At the optB88-vdW//r2SCAN+rVV10 level, the reaction N-H* + Ru(EtCp)2 → N-Ru(EtCp)* + EtCpH (Ru(EtCp)2 = bis(ethylcyclopentadienyl)ruthenium) at a full inhibitor layer of butyltrihydroxysilane (bound by Si(nBu)(OH)3 + NH2* → SiC4H11O3* + NH3; 3.4 per nm²), less one molecule per cell, on a-Si3N4 with 4.3 NH2/nm² and 4.3 NH/nm² (1.16 nm² cell) (remark: not checked against measurements; its edge-sharing tetrahedra may be unusually reactive; one patch of a glass that a learned potential made; the reference layer relaxed to a lower form; the slab has a lower form) shows a reaction energy (from the separated reactants to the adsorbed products) of 1.24 eV.
According to rev-vdW-DF2//r2SCAN+rVV10, the reaction HfI4 → HfI3* + I* at a full inhibitor layer of acetic acid (bound by AcOH → C2H3O2* + ½ H2; 6.7 per nm²), less one molecule per cell, on bare Cu(111) slab (1.48 nm² cell) (remark: not checked against measurements; the inhibitors move aside, over an unknown barrier) has a reaction energy (from the separated reactants to the adsorbed products) of -2.31 eV.
According to r2SCAN+rVV10, the etch step (*Si)2SiF2 + HF(g) + HF(g) → (*Si)SiF3 + *SiH + HF(g) (HF breaking the Si-Si back bond, with a second HF as the proton's relay; once the site has reacted with 1 HF) on (2×1) Si(100) with H on every dimer atom, one each (1.18 nm² cell) (remark: not checked against measurements; other bonds change too) has a reaction energy (from the separated reactants to the separated products) of -1.29 eV, a reaction energy (from the separated reactants to the adsorbed products, before desorption) of -1.53 eV and a desorption energy of the gaseous product of 0.24 eV.
According to RPBE//rev-vdW-DF2, the elementary step N2H4* → NH2NH* + H* on Br-covered Mo(110) with 6.2 preadsorbed Br atoms per nm² (1.12 nm² cell) (remark: not checked against measurements) has a reaction energy (each species adsorbed separately) of -0.89 eV.
At the rev-vdW-DF2 level, the elementary step MoO(OH)Cl2(ads) + H(ads) → MoOCl2(ads) + H2O(ads) on tetragonal MoSi2(112) with Si termination (remark: this method puts whole depositions too far uphill) shows a reaction energy (each species adsorbed separately) of 0.85 eV.
According to rev-vdW-DF2, H atom transfer from adsorbed CHC to the Si-terminated CoSi2(111) surface, leaving C2* (remark: not checked against measurements) has a reaction energy (each species adsorbed separately) of 0.50 eV.
At the RPBE//r2SCAN+rVV10 level, the reaction Cl* + H* → HCl (ligand's removal by adsorbed hydrogen; following HCl → Cl* + H*) on uncovered Ru(0001) surface (1.01 nm² cell) (remark: not checked against measurements) shows a reaction energy (to the separated products) of 1.63 eV, a reaction energy (to the adsorbed products, before desorption) of 1.77 eV and a desorption energy of the gaseous product of -0.14 eV.
At the optB88-vdW//rev-vdW-DF2 level, the surface reaction Al(CH3)2Cl_ads → Al(CH3)2_ads + Cl_ads on Al3Sc(111), Al/Sc termination (remark: this method puts whole depositions too far uphill) shows a reaction energy (each species adsorbed separately) of -0.12 eV.
According to r2SCAN+rVV10//rev-vdW-DF2, the bond scission of adsorbed Co(C2H5)Cl that gives Co(C2H4)Cl* and H* on cobalt (0001) (remark: this method puts whole depositions too far uphill) has a reaction energy (each species adsorbed separately) of -0.41 eV.
At the r2SCAN+rVV10 level, the reaction O-H* + AsH3 → O-AsH2* + H2 on dried amorphous SiO2, with strained, exposed Si and 1.4 free OH per nm² (1.45 nm² cell) (remark: not checked against measurements; one patch of a glass that a learned potential made; the slab has a lower form) shows a reaction energy (from the separated reactants to the adsorbed products) of 0.20 eV, a reaction energy (from the separated reactants to the separated products) of 0.23 eV and a desorption energy of the gaseous product of 0.03 eV.
At the rev-vdW-DF2//r2SCAN+rVV10 level, the reaction Mo(C6H6)2 → Mo(C6H6)* + C6H6 at a full inhibitor layer of (dimethylamino)trimethylsilane (bound by SiMe3(NMe2) + H* → SiC3H9* + C2H7N; 2.7 per nm²), less one molecule per cell, on amorphous Al2O3 with 7.2 OH per nm² (1.11 nm² cell) (remark: not checked against measurements; a structure isn't fully relaxed; one patch of a glass that a learned potential made; the slab has a lower form) shows a reaction energy (from the separated reactants to the separated products) of 1.41 eV.
According to HSE06-D3(BJ)//r2SCAN+rVV10, the reaction O-H* + HfCl4 → O-HfCl3* + HCl at a full inhibitor layer of hexanethiol (bound by HexSH + OH* → C6H13S* + H2O; 4.2 per nm²) on amorphous HfO2 with 6.7 OH/nm² (1.19 nm² cell) (remark: not checked against measurements; one patch of a glass that a learned potential made; the separated products may be too high) has a reaction energy (from the separated reactants to the separated products) of -0.11 eV.
At the RPBE//rev-vdW-DF2 level, the reaction TiCpCl3* → TiCl3* + (Cp)* on Al-terminated γ-TiAl(110) (remark: this method puts whole depositions too far uphill; may include the slab's own magnetism) shows a reaction energy (each species adsorbed separately) of 0.08 eV.
According to RPBE//rev-vdW-DF2, Al(CH3CH(CH2)CH3)3F* → Al(CH3CH(CH2)CH3)2F* + CH3CH(CH2)CH3* on the Al-terminated Al3Ti(110) surface (remark: this method puts whole depositions too far uphill) has a reaction energy (each species adsorbed separately) of -0.19 eV.
According to RPBE//rev-vdW-DF2, the reaction RhCl(PF3)2* + AlI2* → Rh(PF3)2* + AlClI2* on Al/Rh-terminated RhAl(110) (remark: this method puts whole depositions too far uphill; a pose with a barely broken bond is lower) has a reaction energy (each species adsorbed separately) of -0.83 eV.
According to rev-vdW-DF2, the reaction Mo((CH3)3CN)(N(CH3)2)2* → Mo(N(CH3)2)2* + (CH3)3CN* on Mo/N-terminated β-Mo2N(001) (remark: this method puts whole depositions too far uphill) has a reaction energy (each species adsorbed separately) of -0.04 eV.